{"compound": "orthorhombic CoNi3Si8", "space_group": "Cmmm, No. 65", "system": "+0.5% biaxial strain in the (001) plane", "method": "DFT (LDA)", "density of electronic states g(E) within roughly 0.4 eV on either side of the Fermi level [states/eV per atom]": 0.202}
{"compound": "monoclinic LaLuO6Y2", "space_group": "Pm, No. 6", "system": "+6.75% shear strain between [001] and [010]", "method": "DFT (PBEsol)", "mean nearest-neighbour distance [Å]": 2.247, "shortest La–X distance (X in the first shell) [Å]": 2.295, "longest La–X distance (X = first-shell neighbor) [Å]": 2.753}
{"compound": "rhombohedral CGeSi2", "space_group": "R3m, No. 160", "system": "-0.5% biaxial strain in the (0001) plane", "method": "DFT (LDA)", "volume per atom [Å³/atom]": 14.4}
{"compound": "rhombohedral AgLiO6Ta2", "space_group": "R3, No. 146", "system": "-1% biaxial strain in the (0001) plane", "method": "DFT (PBE)", "volume per atom [Å³/atom]": 11.7}
{"compound": "rhombohedral S8Sn3Zr", "space_group": "R-3m, No. 166", "method": "PET-OMAD-S (machine-learned potential)", "bulk modulus K [GPa]": 41}
{"compound": "orthorhombic Al2O6SrZr", "space_group": "Imm2, No. 44", "system": "at 3 GPa", "method": "rigid-ion Morse (force field)", "volume per atom [Å³/atom]": 10.3}
{"compound": "indium monoselenide (InSe)", "system": "two-dimensional (2D) nanosheet", "method": "DFT (LDA)", "IP [eV]": 6.11}
{"compound": "tetragonal ordered NaCl0.8I0.2", "space_group": "P4/mmm, No. 123", "method": "PET-OMAD-S (machine-learned potential)", "lowest zone-center optical phonon frequency (negative if imaginary) [1/cm]": -62.19}
{"compound": "monoclinic ordered Hg0.25Zn0.75S", "space_group": "Pm, No. 6", "system": "+2% biaxial strain in the (010) plane", "method": "Stillinger-Weber (force field)", "strain energy [meV per atom]": 5.296, "mean biaxial stress (tension positive) [GPa]": 1.868}
{"compound": "orthorhombic O4SbTa", "space_group": "Cmmm, No. 65", "method": "MACE-MPA-0+D3(BJ) (machine-learned potential)", "isotropic shear modulus μ (Hill approximation) [GPa]": 50.20, "polycrystalline Young's modulus (Hill) [GPa]": 136.1, "Hill-averaged Poisson ratio": 0.356, "aggregate compressional wave velocity VP [km s⁻¹]": 5.533, "speed of sound (shear waves, polycrystal) [km s⁻¹]": 2.617, "θD from the mean sound velocity [K]": 365.1}
{"compound": "Cu3Au-type Ir3Nb", "system": "on the lattice of ZrIr3", "method": "MACE-MPA-0 (machine-learned potential)", "bulk modulus K [GPa]": 278}
{"compound": "corundum-type indium(III) oxide", "method": "HSE06@PBE", "calculated direct band gap [eV]": 2.418, "expt.": "In2O3 (cubic, Ia-3): band gap = 2.8 eV"}
{"compound": "monoclinic ordered GeS0.25Te0.75", "space_group": "Pm, No. 6", "system": "+2% uniaxial strain along [001]", "method": "rev-vdW-DF2", "calculated direct band gap [eV]": 0.367}
{"compound": "monoclinic N2OSiTi", "space_group": "Cc, No. 9", "method": "SevenNet-0 (machine-learned potential)", "formation energy per atom [eV per atom]": -1.77}
{"compound": "hexagonal Cs2MnO9Sn3", "space_group": "P6_3/mmc, No. 194", "method": "PBE+U", "volume per atom [Å³/atom]": 15.8}
{"compound": "trigonal titanium disulfide (TiS2)", "space_group": "P-3m1, No. 164", "method": "GFN1-xTB (tight binding)", "remark": "doubtful: it relaxed to a cell whose proportions differ from the given one's by over 8%", "lowest zone-center optical phonon frequency (negative if imaginary) [1/cm]": 223.5}